DFT (r2SCAN) predicts that monoclinic Nd2Tb4O10 [C2/m] has a volume of 14.1 Å³/atom.
DFT (r2SCAN) gives Fe3Pt5 [Ibam] a volume of 14.4 Å³/atom.
DFT (r2SCAN) gives trigonal Mo2Sc4C3O3 [P-3m1] a volume of 10.9 Å³/atom.
DFT (r2SCAN) gives orthorhombic Ru2TiO6 [Cmmm] a volume of 10.5 Å³/atom.
DFT (r2SCAN) gives MnSnO4 [I41md] a volume of 10.7 Å³/atom.
hybrid DFT (HSE06) gives monoclinic Al4Be15O21 [Cm] a volume of 7.4 Å³/atom.
r²SCAN+rVV10 predicts that monoclinic VY2Te5 [C2] has a volume of 31.3 Å³/atom.
DFT (r2SCAN) gives orthorhombic Sn2RuSc [Pnma] a volume of 20.8 Å³/atom.